* ZrIn4Te4 (space group No. 2): DFT-r2SCAN computed bandgap energy 0.16 eV
* Ag2Zn3MgF10 (space group No. 8): DFT-PBEsol Voigt–Reuss–Hill shear modulus 20.41 GPa, E_VRH 56.06 GPa, ω_max(Γ) of the simulation cell 475.1 1/cm, enthalpy of mixing ΔH_mix from the Cmcm end members Mg2AgF5 and Zn2AgF5 0.248 meV/atom, Poisson's ratio (Voigt–Reuss–Hill average) 0.373, aggregate compressional wave velocity V_P 4.464 km/s
* AuPtTi(101) (space group No. 129), 9.3 Å slab: r²SCAN+rVV10 N(E) within ~0.2 eV of E_F 0.645 states/eV per atom
* Ga4InPd3La2 (space group No. 21), point defect Al_Ga (site 1 of 3), 1-in-12 replacement: SevenNet-0 (machine-learned potential) (remark: doubtful: it relaxed to a cell whose proportions differ from the given one's by over 8%) substitution energy -0.21 eV
* Mo3VNb (space group No. 15), point defect Ti_Mo (next to 7 Mo, 6 Nb and 1 V), 1-in-18 replacement: r²SCAN+rVV10 (remark: doubtful: it includes the strain energy of another functional's geometry) substitution energy 0.09 eV
* NbTaAl2O8 (space group No. 3): DFT-r2SCAN atomic volume 10.0 Å³ per atom
* Ca2SrO3 (space group No. 164): DFT (LDA) directionally averaged hole effective mass (harmonic mean) 0.821 m_0, Voigt–Reuss–Hill shear modulus 78.23 GPa, E_VRH 192.3 GPa, elastic constant C11 216.0 GPa, elastic constant C12 66.11 GPa
* Ca2GaAl2 (space group C2/m): r²SCAN+SOC N(E) within ~0.4 eV of E_F 0.414 states/eV per atom